Simulation summary

cadmium gallium nitride (Cd6Ga2N) (#225), lattice fixed to that of Mg6Ga2N by WC → electronic density of states near the Fermi level (within about 0.2 eV) 0.341 states/eV per atom
Cs3SO4Br (#215) by DD-RSH-CAM → calculated energy band gap 8.04 eV